Simulation summary

Q: What does transition-state theory on rev-vdW-DF2//r2SCAN+rVV10 give for the reaction Si(OH)(OtBu)3 → Si(OH)(OtBu)2* + OtBu* (Si(OH)(OtBu)3 = tris(tert-butoxy)(hydroxy)silane) at a full inhibitor layer of aniline (bound by aniline → C6H6N* + ½ H2; 2.7 per nm²) on bare (110) face of tungsten (1.48 nm² supercell, gas pressure 10 Pa) (remark: not checked against measurements; from a constrained structure, not a true saddle; the final products' energy is unknown; with estimated vibrations)?
A: The log10 of the net rate per site in s⁻¹ at 150 °C, for this reaction in the absence of competing ones is -65.1, the log10 of the net rate per site in s⁻¹ at 250 °C, for this reaction in the absence of competing ones is -53.5 and the log10 of the net rate per site in s⁻¹ at 350 °C, for this reaction in the absence of competing ones is -45.6.

Q: What does transition-state theory on optB88-vdW//r2SCAN+rVV10 give for the reaction Ru(EtCp)* + H2 → RuH* + EtCpH on Cu2O(100) with 5.6 bridging OH per nm² (a model of copper's native oxide), carrying the product of O-H* + Ru(EtCp)(dmpd) → O-Ru(EtCp)* + Hdmpd (1.43 nm² supercell, gas pressure 10 Pa) (remark: not checked against measurements; a spin crossing wasn't calculated; the precursor's own reaction is doubtful; the product can fall back, so it assumes a further step that takes 1 s)?
A: The log10 of the net rate per site in s⁻¹ at 150 °C, for this reaction in the absence of competing ones is -12.6, the log10 of the net rate per site in s⁻¹ at 250 °C, for this reaction in the absence of competing ones is -12.2, the log10 of the net rate per site in s⁻¹ at 350 °C, for this reaction in the absence of competing ones is -12.0 and the log10 of the net rate per site in s⁻¹ at 450 °C, for this reaction in the absence of competing ones is -10.2.

Task: estimate the rev-vdW-DF2//r2SCAN+rVV10 result for the reaction O-H* + SiH3Cl → O-SiH3* + HCl on non-crystalline HfO2 with 6.7 surface OH groups per square nanometer (lateral cell area: 1.19 nm²) (remark: r2SCAN+rVV10 missed its lab check on barriers; a lower path may exist; one patch of a glass that a learned potential made; other bonds change too).
Answer: activation barrier from the adsorbed state 0.85 eV and apparent activation energy relative to the separated reactants 0.34 eV

Q: What does r2SCAN+rVV10 give for the reaction Si-H* + Hf(NEtMe)4 → Si-Hf(NEtMe)3* + HNEtMe (Hf(NEtMe)4 = tetrakis(ethylmethylamido)hafnium) on (101) surface of α-cristobalite SiO2 with 4.9 Si–H bonds per nm² (lateral cell area: 1.63 nm²)?
A: The interatomic distance across the newly formed Hf–Si bond in the relaxed product is 2.77 Å.

Q: What does transition-state theory on r2SCAN+rVV10 give for the reaction MoO2Cl2 → MoO2Cl* + Cl* at a full inhibitor layer of aniline (bound by aniline → C6H6N* + ½ H2; 4.0 per nm²), less one molecule per cell, on (2×2)-O/Ru(0001) with 1/4 ML of O at hcp sites (1.76 nm² supercell, gas pressure 10 Pa) (remark: not checked against measurements; an upper limit; with estimated vibrations)?
A: The log10 of the net rate per site in s⁻¹ at 250 °C, for this reaction in the absence of competing ones is 4.2, the log10 of the net rate per site in s⁻¹ at 400 °C, for this reaction in the absence of competing ones is 4.2 and the log10 of the net rate per site in s⁻¹ at 550 °C, for this reaction in the absence of competing ones is 3.6.

Q: What does optB88-vdW//r2SCAN+rVV10 give for tricarbonyl(trimethylenemethane)ruthenium adsorbed on a full inhibitor layer of butylsilane (bound by SiH3(nBu) → SiC4H11* + ½ H2; 5.6 per nm²) on TiN (100), bare (lateral cell area: 1.78 nm²) (remark: not checked against measurements; its electronic state is in doubt)?
A: The adsorption energy for molecular (undissociated) adsorption, negative if favorable is -0.42 eV.

Q: What does rev-vdW-DF2//r2SCAN+rVV10 give for the reaction [O]* + MoO2Cl2 → Cl* + [O]MoO2Cl* at a full inhibitor layer of pivalic acid (bound by tBuCOOH → C5H9O* + O* + ½ H2; 2.6 per nm²) on bare (110) face of molybdenum (lateral cell area: 1.54 nm²) (remark: not checked against measurements; what leaves is a radical)?
A: The overall energy change of reaction from isolated reactants to isolated products is 3.08 eV.

Q: What does r2SCAN+rVV10 give for the reaction Ru(dmpd)* + H2 → RuH(dmpd)* + H* (with that H on an atom that held the fragment) on amorphous WO3 with 4.1 OH per nm² (a model of tungsten's native oxide), carrying the product of O-H* + Ru(dmpd)2 → O-Ru(dmpd)* + Hdmpd (1.46 nm² cell) (remark: not checked against measurements; an unconfirmed saddle; one patch of a glass that a learned potential made; the path was followed in a higher electronic state; the precursor's own reaction is doubtful)?
A: The activation barrier from the adsorbed state is 1.56 eV and the apparent activation energy relative to the separated reactants is 1.01 eV.

Q: What does r2SCAN+rVV10 give for the reaction TiI4 → TiI3* + I* at a full inhibitor layer of aniline (bound by aniline → C6H6N* + ½ H2; 5.4 per nm²), less one molecule per cell, on bare (111) face of copper (lateral cell area: 1.48 nm²)?
A: The Bader partial charge on the reacting Cu atom in the transition-state structure is 0.00 e, the Bader partial charge on the reacting Ti atom in the transition-state structure is 1.65 e and the Bader partial charge on the reacting I atom in the transition-state structure is -0.49 e.

Task: estimate the optB88-vdW//r2SCAN+rVV10 result for the reaction MoCl5 → MoCl4* + Cl* on F-terminated amorphous Al2O3 (7.2 F nm⁻²) (lateral cell area: 1.11 nm²) (remark: not checked against measurements; one patch of a glass that a learned potential made; the slab has a lower form).
Answer: ΔEr for forming the adsorbed products from the non-interacting reactants -1.04 eV